Simulation summary

Pr2Ru2Al2C (No. 12) was studied in r²SCAN+SOC, where its electronic density of states near the Fermi level (within about 0.2 eV) equals 0.797 states/eV per atom, its maximum site-projected spin moment equals 1.928 μB and its largest magnitude of the atomic orbital moment μ_L equals 0.442 μB.
Within r2SCAN, Fe2Co3Ni2 (No. 160) is found to have an electronic density of states near the Fermi level (within about 0.2 eV) of 0.975 states/eV per atom, a spin polarization ratio near the Fermi energy of -73.13 % and a maximum site-projected spin moment of 2.885 μB.
Within vdW-DF2, NdNi4Cu (No. 65) (remark: doubtful) is found to have an electronic density of states near the Fermi level (within about 0.2 eV) of 0.919 states/eV per atom and a spin polarization ratio near the Fermi energy of 18.82 %.
CuInSn2O6 (No. 146) (+2% strain applied along the [11-20] axis) was studied in PBEsol (remark: doubtful: the average over energy may be far from the value at the Fermi level itself, and can even change the other way), where its electronic density of states near the Fermi level (within about 0.2 eV) equals 0.666 states/eV per atom.